{"compound": "orthorhombic Ir2AlGaO8", "space_group": "#44", "method": "TM", "remark": "doubtful: it includes the strain energy of another functional's geometry", "energy of mixing from IrGaO4 and IrAlO4 in the I41md structure [meV/atom]": 2.663}